cubic SnZr₃O₈ [P4̄3m] by r2SCAN -> lattice thermal conductivity κ_a at 300 K from r2SCAN BTE calculations 4.17 W m-1 K-1, κ_lat,b (300 K, BTE, r2SCAN) 4.17 W m-1 K-1, lattice thermal conductivity κ_L in the c direction at 300 K from the phonon BTE with the r2SCAN functional 4.17 W m-1 K-1, thermal-conductivity-weighted median phonon mean free path at 300 K from r2SCAN BTE calculations 6.3 nm, mean κ_lat at 300 K with no phonon–isotope scattering (r2SCAN phonon BTE) 4.19 W m-1 K-1, four-phonon scattering fraction for heat-carrying modes at 300 K from the Boltzmann transport equation with r2SCAN 11.3 %
hexagonal Al₂MoMgB₈ [P6/mmm] by r2SCAN -> V/N 9 Å³ per atom
BeTa2SiO8 [I-4m2] by HSE06 -> magnetic moment per atom 0.0 Bohr magnetons per atom
1T-TaSe2 [P-3m1] by r2SCAN+rVV10, harmonic -> lowest zone-center optical phonon frequency from r2SCAN (imaginary modes shown as negative) 153 cm⁻¹, r2SCAN wavenumber of the highest optical mode at Γ excluding the non-analytical term 268 cm⁻¹, min. cell-doubling phonon freq. (r2SCAN, imaginary as negative) 22 cm⁻¹, largest imaginary phonon frequency from dispersion-corrected r2SCAN (given as negative, 0 if none) -66 cm⁻¹, phonon cutoff frequency from r2SCAN 273 cm⁻¹
B-tantala by TASK -> calculated bandgap energy 4.2 eV; vs experiment: Ta2O5 (phase not stated): band gap = 3.9 eV
orthorhombic PdRh₂Si [Pnma], spin-orbit: if heavy by r2SCAN -> phonon-limited resistivity at 300 K along the most conductive direction (r2SCAN, with any spin-orbit correction) 26.28 μΩ cm, maximum-to-minimum directional resistivity ratio from r2SCAN with any spin-orbit coupling correction 1.25, phonon contribution to the resistivity at 77 K from Ziman's formula with the r2SCAN functional and any spin-orbit coupling (SOC) correction 4.46 μΩ cm, temperature coefficient of the phonon-limited resistivity at 300 K (r2SCAN, with any spin-orbit correction) 0.365 % per K, Drude relaxation time at 300 K (r2SCAN, with any spin-orbit correction) 14.6 fs, Drude plasma energy at the r2SCAN level, with any correction for the spin-orbit interaction 3.43 eV
tetragonal K₂N₄O₃ [P4̄2₁m] by HSE06 -> calculated bandgap energy 3.4 eV
tetragonal Al₁₅Co₁₇ [P4/mmm] by Meep, on r2SCAN -> ER of the wire-grid polarizer (WGP) at 248 nm 59.7 dB, transmission of the wire grid at 248 nm 41 %
monoclinic AgCaI₃ [C2/c] by r2SCAN -> bulk modulus B_0 12 GPa
rhombohedral ReZnO₃ [R32] by r2SCAN -> bulk modulus B_0 205 GPa
orthorhombic CdBaSiSe₄ [Fdd2], temperature: 300 by Boltzmann equation in PET-MAD, on a structure that the potential relaxed and DFT didn't -> off-diagonal fraction κ_OD/κ_L at 300 K (phonon Boltzmann transport, MLFF) 18.82 %, fractional four-phonon scattering rate Γ_4/Γ_tot of heat-carrying phonons at 300 K from the Boltzmann transport equation (BTE) using an ML interatomic potential 6.7 %, MFP below which phonons contribute 50% of κ_lat at 300 K (ML potential, BTE) 78.9 nm, BTE-calculated a-axis lattice thermal conductivity κ_L at T = 300 K using a machine learning potential (MLP) 0.76 W m-1 K-1, BTE-calculated LTC along the b axis at 300 K using a machine-learning force field (MLFF) 0.91 W m-1 K-1, lattice thermal conductivity κ_L in the c direction at 300 K from the phonon BTE with a machine learning interatomic potential 1.05 W m-1 K-1
monoclinic boron nitride [Pm], temperature: 300, grain: 20 by Boltzmann equation in r2SCAN (remark: relaxed again to a c axis 11% shorter than its try's) -> isotropic average of the lattice thermal conductivity tensor at 300 K (Boltzmann transport, r2SCAN meta-GGA) 73.02 W m-1 K-1, mean relative phonon linewidth at 300 K (BTE, r2SCAN) 0.50 %, off-diagonal fraction κ_OD/κ_L at 300 K (BTE, r2SCAN) 3.00 %, direction-averaged κ_L (r2SCAN, 300 K, 20 nm grains) 26.1 W m-1 K-1; vs experiment: BN (phase not stated): thermal conductivity = 60 W/(m K) (ceramic, 298 to 373 K)
orthorhombic Al₄MoW₃B₄ [Amm2] by r2SCAN -> magnetic moment per atom 0.0 Bohr magnetons per atom
rhombohedral Lu₂Tm₂Ba₃O₉ [R3], temperature: 300 by HSE06 -> lattice thermal cond. κ_latt ∥ c (T = 300 K, HSE06, Boltzmann eq.) 1.74 W m-1 K-1
rhombohedral Al₂B₃ [R3̄m] by r2SCAN -> density ρ 3.09 g/cc, decomposition energy ΔE_d (compound minus competing phases) 31 meV per atom, cohesive energy 5.17 eV/atom, N(E_F) 0.13 per eV per atom
monoclinic Y₂LiS₃ [C2/m] by r2SCAN -> density ρ 3.79 g/cc, decomposition energy ΔE_d (compound minus competing phases) 12 meV per atom, cohesive energy 5.29 eV/atom, N(E_F) 0.31 per eV per atom
trigonal In₄S₅ [P3̄m1] by PBEsol -> magnetic moment per atom 0.0 Bohr magnetons per atom
orthorhombic ScSbTe₃ [Fddd], (131) surface by r2SCAN -> E_surf 0.3 J m-2
rhombohedral Cd₄MgCeBa₃LiAs₇ [R3m] by HSE06 -> κ_ph(300 K) along a from HSE06 Boltzmann transport calculations 3.10 W m-1 K-1, κ_lat along the b axis at 300 K from the phonon Boltzmann equation in HSE06 3.10 W m-1 K-1, lattice thermal cond. κ_latt ∥ c (T = 300 K, HSE06, Boltzmann eq.) 1.71 W m-1 K-1, phonon mean free path at 50% cumulative lattice thermal conductivity at 300 K (BTE, HSE06) 34.4 nm, average isotopically pure lattice thermal conductivity at 300 K (BTE, HSE06) 2.66 W m-1 K-1, HSE06-BTE ratio of four-phonon to total scattering for heat-conducting modes at T = 300 K 5.6 %
NaHg2InTe4 [I-4] by r2SCAN -> formation energy -0.4 eV/atom
cubic Ni₂RbF₆ [Fd3̄m] by r2SCAN -> formation energy -2.4 eV/atom
hexagonal Mo₄BS₈Br₃ [P6̄] by r2SCAN+rVV10 -> density ρ 4.27 g/cc, decomposition energy ΔE_d (compound minus competing phases) 13 meV per atom, cohesive energy 4.58 eV/atom
PbTi2SnO6 [R3m] by r2SCAN -> density ρ 6.82 g/cc, decomposition energy ΔE_d (compound minus competing phases) 73 meV per atom, cohesive energy 5.73 eV/atom
orpiment (As2S3) [P21/c], window: 150 450 by HSE06+D3 -> position of the strongest Raman peak between 150 and 450 cm⁻¹ (HSE06) 372 cm⁻¹, absolute Raman efficiency of the dominant line in the 150 to 450 cm⁻¹ window at the HSE06 level 4143.5 10⁻⁹ per cm and steradian, HSE06 differential Raman cross section per unit volume summed over all non-LO lines between 150 and 450 cm⁻¹ 11637.3 10⁻⁹ per cm and steradian, fraction of the full spectrum's integrated Raman intensity due to the strongest line from 150 to 450 cm⁻¹, calculated with HSE06 33 %, ω_max(Γ) in HSE06 without LO-TO splitting 415 cm⁻¹
monoclinic NbCo₂Ac₃O₉ [P2₁/c], temperature: 300 by r2SCAN+U -> four-phonon scattering fraction for heat-carrying modes at 300 K from the Boltzmann transport equation with r2SCAN+U 7.6 %, MFP above which phonons contribute half of κ_L at 300 K from the Boltzmann transport equation with r²SCAN+U 45.3 nm
orthorhombic WHfCs₂B₂O₉ [P2₁2₁2₁] by r2SCAN -> high-frequency dielectric constant ε_∞ 2.75, lowest optical phonon frequency ω_opt(Γ) 26 cm⁻¹, highest zone-centre vibrational frequency including the LO shift 1460 cm⁻¹
orthorhombic Re₂VTa₂ [Cmcm], (001) surface by r2SCAN -> work function Φ 4.8 eV
monoclinic ScLaSi₂O₄N₂ [C2/c], temperature: 300 by Boltzmann equation in PET-MAD, on a structure that the potential relaxed and DFT didn't -> off-diagonal fraction κ_OD/κ_L at 300 K (phonon Boltzmann transport, MLFF) 6.43 %, fractional four-phonon scattering rate Γ_4/Γ_tot of heat-carrying phonons at 300 K from the Boltzmann transport equation (BTE) using an ML interatomic potential 3.4 %, MFP below which phonons contribute 50% of κ_lat at 300 K (ML potential, BTE) 40.1 nm, BTE-calculated a-axis lattice thermal conductivity κ_L at T = 300 K using a machine learning potential (MLP) 6.30 W m-1 K-1, BTE-calculated LTC along the b axis at 300 K using a machine-learning force field (MLFF) 6.08 W m-1 K-1, lattice thermal conductivity κ_L in the c direction at 300 K from the phonon BTE with a machine learning interatomic potential 8.56 W m-1 K-1
Ta2CBi2S2 [R-3m] by vdW-DF3-opt2 -> formation energy -0.7 eV/atom
cubic dysprosium monosulfide [Fm3̄m] by r2SCAN (remark: 4f moments left out) -> magnetic moment per atom 0.0 Bohr magnetons per atom
Mg2AsN3 [Cmc21] by HSE06 -> calculated E_g (direct) 4.22 eV, calculated band gap with SOC 4.10 eV
monoclinic Ga₆La₄O₁₅ [Cm] by r2SCAN, for one domain at 0 K -> magnitude of d_33 along [001] 4.1 pC/N